DFT results

crystal & system & theory & remark & shortest bond length between an N atom of the adsorbate and an Zn atom of the surface [Å] & largest change in Si–N bond distance upon adsorption [Å] & largest change in C–N bond distance upon adsorption [Å] & largest change in Si–H bond distance upon adsorption [Å] \\
\hline
SiH2(NEt2)2 adsorbed on fluorinated wurtzite ZnO(10-10), with 11.9 F per nm² & coverage 0.50 per nm², intact & r2SCAN+rVV10 & the surface is metastable, as it has a lower form; a bond of the surface opens & 2.03 & 0.110 & 0.044 & -0.012 \\